Simulation summary

aminated monoclinic HfO$_2$(001) surface with 3.8 NH$_2$ and 3.8 OH groups per nm² (all in bridging sites), reaction [C4H9S]* + HfCl4 → Cl* + [C4H9S]HfCl3 at a full inhibitor layer of butanethiol (bound by BuSH + NH2* → C4H9S* + NH3; 3.8 per nm²), less one molecule per cell,, surface cell area 1.06 nm² / rev-vdW-DF2//r2SCAN+rVV10 (remark: not checked against measurements; in the adsorbed product the ligand only bridges to the surface; the slab has a lower form) / reaction energy with the products still adsorbed, referenced to the separated reactants: -0.94 eV
W(110) (clean surface), reaction AlEt3 → AlEt2* + Et* (AlEt3 = triethylaluminium) at a full inhibitor layer of aniline (bound by aniline → C6H6N* + ½ H2; 2.7 per nm²), less one molecule per cell,, 1.48 nm² supercell, gas pressure 10 Pa / transition-state theory on rev-vdW-DF2//r2SCAN+rVV10 (remark: not checked against measurements; the product can fall back, so it assumes a further step that takes 1 s; with estimated vibrations) / base-10 logarithm of the per-site net rate in s⁻¹ at 150 °C, assuming no competing reactions: 2.6 / base-10 logarithm of the per-site net rate in s⁻¹ at 250 °C, assuming no competing reactions: 2.1 / base-10 logarithm of the per-site net rate in s⁻¹ at 350 °C, assuming no competing reactions: 0.0
bare TiN(100) surface, reaction Mo(MeCp)(CO)2(NO) → O* + C8H7MoNO2* (Mo(MeCp)(CO)2(NO) = dicarbonyl(methylcyclopentadienyl)(nitrosyl)molybdenum) at a full inhibitor layer of aniline (bound by aniline → C6H6N* + ½ H2; 4.5 per nm²), less one molecule per cell,, 1.78 nm² supercell, gas pressure 10 Pa / transition-state theory on optB88-vdW//r2SCAN+rVV10 (remark: not checked against measurements; from a constrained structure, not a true saddle; its electronic state is in doubt; other bonds change too; the top may be a constrained point on the way into the layer; with estimated vibrations) / base-10 logarithm of the per-site net rate in s⁻¹ at 150 °C, assuming no competing reactions: 1.2 / base-10 logarithm of the per-site net rate in s⁻¹ at 250 °C, assuming no competing reactions: 0.5 / base-10 logarithm of the per-site net rate in s⁻¹ at 350 °C, assuming no competing reactions: 0.2
methylated a-SiO$_2$ (SiOCH model) with 2.8 Si-CH$_3$ and 1.4 OH per nm², reaction [C2H3O2]* + Ru(acac)2(CO)2 → [C2H3O2]Ru(acac)2(CO)* + CO (Ru(acac)2(CO)2 = bis(acetylacetonato)dicarbonylruthenium) at a full inhibitor layer of acetic acid (bound by AcOH + OH* → C2H3O2* + H2O; 0.7 per nm²), 1.45 nm² supercell, gas pressure 10 Pa / transition-state theory on HSE06-D3(BJ)//r2SCAN+rVV10 (remark: not checked against measurements; crowded by its periodic images; one patch of a glass that a learned potential made; the slab may have a lower form; with estimated vibrations) / base-10 logarithm of the per-site net rate in s⁻¹ at 150 °C, assuming no competing reactions: -24.5 / base-10 logarithm of the per-site net rate in s⁻¹ at 250 °C, assuming no competing reactions: -20.4 / base-10 logarithm of the per-site net rate in s⁻¹ at 350 °C, assuming no competing reactions: -17.7